When TiHf₄N₅ (space group No. 87) is calculated with r2SCAN, the magnetic moment is 0.0 μB per atom.
When a nitrogen atom occupying an oxygen lattice site in Li₃BO₃ (space group No. 14) (crystallographic site 4e at (0.14, 0.17, 0.72), synthesis conditions most favoring the defect) is calculated with r2SCAN with HSE06 band edges, the formation energy with Fermi level in mid gap is 1.63 eV.
When fluorine hopping between interstitial positions in zincblende BN (1- charge state) is calculated with RPA+ on r2SCAN's orbitals (remark: r2SCAN's barrier changed by -0.42 eV from the smaller supercell to the larger, so it may not be converged in the cell's size; this method missed its lab check), the migration barrier (in all three dimensions) is 1.20 eV.
When the (001) face of SnZnAsP (space group No. 24) (outermost layer a half layer of As, subsurface Sn, from the bulk band edges) is calculated with r2SCAN, the ionization energy is 5.1 eV.
When the (111) surface of Y2MgVO6 (space group P21/c) (ending in 3 O over O) is calculated with r2SCAN+U, the surface energy is 1.3 J/m².
We ran r2SCAN+rVV10 with HSE06 band edges on a cobalt atom occupying a cadmium lattice site in CdAg₂SiTe₄ (space group No. 121) (Δμ at the growth limit of lowest defect ΔHf) and found that its formation energy with Fermi level in mid gap is 1.03 eV.
When the Ga–Mo antisite pair in Mo₄GaS₈ (space group No. 216) (charge: 0) is calculated with r2SCAN, the energy to exchange two nearby atoms is 3.11 eV.
We ran HSE06 on a randomly mixed alloy of GaN₀.₉₂₉As₀.₀₇₁ (space group No. 186) and found that its calculated band gap is 1.9 eV.
We ran r2SCAN with HSE06 band edges on a selenium atom occupying an arsenic lattice site in RuTaAs (space group No. 216) (Δμ at the growth limit of lowest defect ΔHf) and found that its formation energy with Fermi level in mid gap is 1.13 eV.
When a complex of a substitutional gallium impurity and a substitutional platinum impurity in c-Si is calculated with HSE06 (remark: shallow levels aren't counted), the highest stable charge is 1 e and the lowest stable charge is -1 e.
We ran r2SCAN+rVV10 with HSE06 band edges on a tellurium-site vacancy in Cd₃MgTe₄ (space group No. 121) and found that its transition level above valence band (+2/0) is 0.91 eV and its transition level below conduction band (+2/0) is 1.10 eV.
When a magnesium atom occupying an aluminum lattice site in Al₃Ba₃As₅ (space group No. 167) (18e (0.27, 0, 0.25)) is calculated with r2SCAN+rVV10 with HSE06 band edges, the unpaired electrons (charge 0) is 1 and the unpaired electrons (charge -1) is 0.00.
When the (0001) face of Al₂La₂I (space group No. 194) (outermost layer a half layer of I, subsurface La) is calculated with r2SCAN+rVV10, the work function is 3.4 eV.
We ran DD-RSH-CAM on a copper-site vacancy in AlInCu₂Se₄ (space group No. 82) (2c lattice site at (0, 0.5, 0.25) in reduced coordinates) and found that its transition level above valence band (0/-1) is 0.08 eV and its transition level below conduction band (0/-1) is 1.96 eV.
We ran r2SCAN+rVV10 on the (010) face of Al₂BaSe₄ (space group No. 66) (outermost layer a half layer of Ba, subsurface Se) and found that its calculated gap at face is 3.48 eV.
When N on S's site in BaAg2SnSeS3 (space group P1) (site 1a at 0.17 0.06 0.51) is calculated with HSE06, the transition level above valence band (0/-1) is 0.04 eV and the transition level below conduction band (0/-1) is 1.17 eV.
When the (211) face of Ba (space group No. 229) (outermost layer a half layer of Ba, subsurface Ba) is calculated with r2SCAN, the surface energy is 0.4 J/m².
We ran r2SCAN with HSE06 band edges on a manganese atom occupying an arsenic lattice site in PbAs₂O₆ (space group No. 162) (remark: further charges may be stable) and found that its unpaired electrons (charge 0) is 2, its unpaired electrons (charge -1) is 3 and its unpaired electrons (charge -2) is 4.
We ran HSE06 on a complex of a fluorine atom occupying a nitrogen lattice site and a germanium atom occupying a gallium lattice site in wurtzite GaN (space group No. 186) and found that its metastable transition level above valence band (+3/+2) is 1.51 eV, its metastable transition level below conduction band (+3/+2) is 1.68 eV, its metastable transition level above valence band (+2/+1) is 1.40 eV and its metastable transition level below conduction band (+2/+1) is 1.80 eV.
When a chlorine atom occupying an oxygen lattice site in Ca₂Ge₃O₈ (space group No. 12) (Wyckoff 4i, x = 0.39, y = 0, z = 0.54, growth conditions giving the defect its lowest formation energy) is calculated with r2SCAN with HSE06 band edges, the formation energy with Fermi level at valence band top (charge +1) is -1.37 eV and the formation energy with Fermi level at valence band top (charge -1) is 7.69 eV.
We ran r2SCAN+rVV10 on Bi₂Po₂Se (space group No. 166) and found that its exfoliation energy is 22.3 meV/Å², its exfoliation energy is 74 meV/atom and its layer ionisation energy is 5.10 eV.
When the (001) face of IrY₂Ge₂ (space group No. 12) (outermost layer YGe, subsurface YIr) is calculated with r2SCAN, the work function is 3.5 eV.
We ran HSE06 on Mg on In's site next to Mg on In's site in bixbyite In2O3 (space group Ia-3) and found that its binding energy (positive if they attract) (Fermi level at mid-gap) is 0.29 eV, its binding energy (positive if they attract) (Fermi level at the conduction band's bottom) is -0.43 eV and its binding energy (positive if they attract) (between neutral defects) is 1.37 eV.
We ran r2SCAN on the (10-11) surface of Y10In3Sn3 (space group P-62m) (ending in half a plane of YIn over Y) and found that its work function is 3.2 eV.